Calculated properties

At the SevenNet-l3i5 (machine-learned potential) level, TiIn$_{3}$O$_{6}$ (#146) (under uniaxial strain of +3.6% in the [11-20] direction) shows a cell volume per atom of 12.9 Å^3/atom.
At the LDA level, Cd$_{3}$Zn$_{3}$S$_{5}$Se (#8) shows a formation energy of -0.74 eV atom⁻¹.